Compound, Space group, System, Method, Remark, "Near-Fermi-level density of states (DOS, window half-width ≈ 0.2 eV) [states/eV per atom]"
hexagonal Fe3As, "P63/mmc, #194", "(0001) facet, 6.3 Å thin film", r²SCAN, doubtful, 0.594